Computed values

With SevenNet-l3i5 (machine-learned potential), we obtain for CaLa₂PtO (P4/mmm) an average volume per atom of 23.7 Å^3/atom.
Calculations on Ba₃Ca₂Bi₂O₂ (P-4m2) (at the lattice parameters of Sr₃Ca₂Bi₂O₂) with r2SCAN yield a wavenumber of the lowest-lying optical phonon at the Brillouin zone centre (negative if imaginary) of -143.2 1/cm.
Calculations on ordered Ba₀.₅Sr₀.₅CuGa (P-3m1) (at the lattice parameters of BaSrPd₂Ga₂) with SCAN+rVV10 yield a N(E) within ~0.2 eV of E_F of 0.885 states/eV per atom.
With r²SCAN+rVV10, we obtain for CsHgZn₃As₃ (Pmm2) a formation energy of -0.27 eV/atom.
Calculations on In2O (P63mc) (on the lattice of Sc2O) with WC yield a N(E) within ~0.2 eV of E_F of 0.302 states/eV per atom.
Calculations on Hf₄Nb₄InSn (Cmmm) with PBEsol yield a formation energy of -0.17 eV/atom.
Calculations on Rh₇Ga (Fm-3m) with PBEsol yield an electrical resistivity at 300 K of 7.8 μΩ cm.
Calculations on In₂ScAsS₃ (Cm) with DSH yield a computed E_gap of 2.16 eV.
Calculations on ordered CsSbSe₀.₅Te₁.₅ (P1) with DSH yield a computed E_g^dir of 2.485 eV.
Calculations on ordered PbHg₀.₅Zn₀.₅S₂ (P3m1) with r2SCAN (remark: without LO-TO splitting) yield a highest optical phonon frequency at Γ of 304 1/cm.
With PBEsol, we obtain for Rb₃RhH₆ (Fm-3m) (remark: without LO-TO splitting) a highest optical phonon frequency at Γ of 1937 1/cm.
Calculations on HgZn₅Te₆ (P3m1) with r2SCAN yield an electron band mass of 0.09 m0.